{"compound": "SnBiSbS4", "system": "neutral Bi-on-Sb antisite (Bi_Sb) in a sheet, 28-atom supercell", "method": "DFT (PBEsol)", "remark": "doubtful", "ionization potential (IP) [eV]": 5.8}